WC run on Sr2RuAlO6 (#225) (remark: not the ground state) finished: net magnetization = 0.3 Bohr magnetons per atom